Computed values

trigonal Nb2WTiC4 (P3m1, No. 156) by PET-OMat-S (machine-learned potential) (remark: without LO-TO splitting) → highest phonon wavenumber at q = 0 (without LO–TO splitting) 697 cm⁻¹
Ag4Au4Ge (I4/mmm) by MACE-MPA-0 (machine-learned potential) → G_VRH 17.58 GPa, Young's modulus E in the Hill approximation 49.65 GPa, elastic stiffness c11 134.2 GPa, elastic stiffness c12 67.20 GPa, elastic stiffness c13 84.33 GPa, elastic stiffness c33 109.4 GPa
MgSb2O6 (P-31m) by SevenNet-0 (machine-learned potential) → G_VRH 59.09 GPa, Young's modulus E in the Hill approximation 149.4 GPa, elastic stiffness c11 247.0 GPa, elastic stiffness c12 107.4 GPa, elastic stiffness c13 48.10 GPa, elastic stiffness c33 126.4 GPa
rhombohedral In3AlPAs3 (R3m, No. 160), -3% uniaxial strain along [1-100] by MVS → calculated Eg 1.64 eV
monoclinic Hf4TaNbC6 (C2/m, No. 12) by r2SCAN+rVV10+SOC → formation energy per atom -1.04 eV atom⁻¹
ScAlN2 (R3m), +1% uniaxial strain along [0001] by PBEsol → average volume per atom 12.4 A^3/atom
trigonal Ti3SSe5 (P3m1, No. 156), at 2 GPa by r2SCAN → near-Fermi-level density of states (DOS, window half-width ≈ 0.2 eV) 0.237 states/eV per atom
monoclinic OsRuSb4 (P2/m, No. 10) by PBEsol → wavenumber of the lowest-lying optical phonon at the Brillouin zone centre (negative if imaginary) 91.19 cm⁻¹
monoclinic Pt2Ge2TeS (P21, No. 4) by PET-MAD-S 1.6 (machine-learned potential) → formation energy per atom -0.54 eV atom⁻¹
Hf2TiS6 (P-3m1), +2% biaxial strain in the (0001) plane by rVV10 (remark: without LO-TO splitting) → highest phonon wavenumber at q = 0 (without LO–TO splitting) 319 cm⁻¹
hexagonal GeCu3 (P63/mmc, No. 194) by LDA → near-Fermi-level density of states (DOS, window half-width ≈ 0.2 eV) 0.269 states/eV per atom
orthorhombic Zn6SeSTe4 (I222, No. 23) by r2SCAN+rVV10 → average volume per atom 23.2 A^3/atom
rhombohedral Mg4CuAg2 (R-3m, No. 166) by SevenNet-0 (machine-learned potential) → bulk modulus K 49 GPa
tetragonal NiAuIn4 (P4/mmm, No. 123) by r2SCAN → bulk resistivity × MFP, c direction 12.08 10⁻¹⁶ Ω m²
tetragonal CaRhNiGa2 (I-4m2, No. 119) by SevenNet-l3i5 (machine-learned potential) → bulk modulus K 86 GPa
chalcopyrite AgAlS2, at 1 GPa by PBEsol → total (electronic + ionic) dielectric constant 8.2
tetragonal CaCu2GaSi (I4mm, No. 107) by HSE06 (remark: without LO-TO splitting) → highest phonon wavenumber at q = 0 (without LO–TO splitting) 313 cm⁻¹
tetragonal VReAs (P4/nmm, No. 129) by r2SCAN → average volume per atom 15.6 A^3/atom
tetragonal TlInSeCl6 (I-4, No. 82), -2.4% uniaxial strain along [001], other dimensions held by r2SCAN (remark: without LO-TO splitting) → highest phonon wavenumber at q = 0 (without LO–TO splitting) 294 cm⁻¹
Ba2NbS2Se2 (I4/mmm) by LDA → formation energy per atom -1.73 eV atom⁻¹
monoclinic Cs4KNaAt6 (C2/m, No. 12) by LDA → calculated Eg 2.85 eV
trigonal Ba2SeH2 (P-3m1, No. 164), at 8 GPa by BLYP → average volume per atom 23.8 A^3/atom
trigonal Co2GaGe2 (P-3m1, No. 164) by r2SCAN → intrinsic resistivity at 300 K 12.3 uOhm cm
orthorhombic Ta3Pd (Cmmm, No. 65) by EAM (force field) (remark: doubtful: it relaxed to a cell whose proportions differ from the given one's by over 8%) → average volume per atom 17.6 A^3/atom